Ti4CuSi4 (C2/m)
functional: r2SCAN meta-GGA
400–700 nm absorption cross section per volume of a sphere in water in the small-particle limit: 15 μm²/μm³
700–1350 nm absorption cross section per volume of a sphere in water in the small-particle limit: 5.1 μm²/μm³

MgNi2Ga3 (Cmcm)
functional: r2SCAN meta-GGA
400–700 nm absorption cross section per volume of a sphere in water in the small-particle limit: 18 μm²/μm³
700–1350 nm absorption cross section per volume of a sphere in water in the small-particle limit: 5.2 μm²/μm³

BaNi5Sb2 (Immm)
functional: r2SCAN meta-GGA
400–700 nm absorption cross section per volume of a sphere in water in the small-particle limit: 26 μm²/μm³
700–1350 nm absorption cross section per volume of a sphere in water in the small-particle limit: 6.3 μm²/μm³

Hf3SiC2 (P63/mmc)
functional: r2SCAN meta-GGA
400–700 nm absorption cross section per volume of a sphere in water in the small-particle limit: 15 μm²/μm³
700–1350 nm absorption cross section per volume of a sphere in water in the small-particle limit: 5.6 μm²/μm³

Ca2Pt2Zn15 (R-3m)
functional: r2SCAN meta-GGA
400–700 nm absorption cross section per volume of a sphere in water in the small-particle limit: 16 μm²/μm³
700–1350 nm absorption cross section per volume of a sphere in water in the small-particle limit: 2.5 μm²/μm³

FeNbTe2 (P21/c)
functional: r2SCAN+rVV10
400–700 nm absorption cross section per volume of a sphere in water in the small-particle limit: 11 μm²/μm³
700–1350 nm absorption cross section per volume of a sphere in water in the small-particle limit: 4.4 μm²/μm³

Sc3ZrRu2 (P4/mmm)
functional: r2SCAN meta-GGA
400–700 nm absorption cross section per volume of a sphere in water in the small-particle limit: 16 μm²/μm³
700–1350 nm absorption cross section per volume of a sphere in water in the small-particle limit: 6.2 μm²/μm³

Mg4IrPdIn2 (P-6m2)
functional: r2SCAN meta-GGA
400–700 nm absorption cross section per volume of a sphere in water in the small-particle limit: 22 μm²/μm³
700–1350 nm absorption cross section per volume of a sphere in water in the small-particle limit: 6.6 μm²/μm³

Mg2RhAu (Fm-3m)
functional: r2SCAN meta-GGA
400–700 nm absorption cross section per volume of a sphere in water in the small-particle limit: 22 μm²/μm³
700–1350 nm absorption cross section per volume of a sphere in water in the small-particle limit: 5.3 μm²/μm³

BaYAg10 (Pmmm)
functional: r2SCAN meta-GGA
400–700 nm absorption cross section per volume of a sphere in water in the small-particle limit: 44 μm²/μm³
700–1350 nm absorption cross section per volume of a sphere in water in the small-particle limit: 3.6 μm²/μm³

Zr3PtAl3 (Cmcm)
functional: r2SCAN meta-GGA
400–700 nm absorption cross section per volume of a sphere in water in the small-particle limit: 17 μm²/μm³
700–1350 nm absorption cross section per volume of a sphere in water in the small-particle limit: 5.4 μm²/μm³

LaIn (Pmma)
functional: r2SCAN meta-GGA
400–700 nm absorption cross section per volume of a sphere in water in the small-particle limit: 16 μm²/μm³
700–1350 nm absorption cross section per volume of a sphere in water in the small-particle limit: 4.5 μm²/μm³